Simulation summary

Formula, Case, Theory, Remark, ²H QCC (C_Q) [MHz], Quadrupole asymmetry parameter η
low-density amorphous InGaZnO₄ (4.75 g/cm³), "H atom (neighbours In at 1.78 Å (which has 4 O), Zn at 1.81 Å (3 O); nearest O at 2.40 and 2.72 Å) at an O vacancy holding one H (charge +1; as H on metal; the missing O was bonded to 1 In, 1 Ga and 1 Zn; nearest metals Zn at 1.8 Å, Ga at 2.2 Å, In at 2.2 Å, Ga at 3.2 Å and Zn at 3.7 Å)", HSE06 on r2SCAN geometries, "such values missed their lab check, which had only other elements; a learned potential made the glass", 0.048, 0.70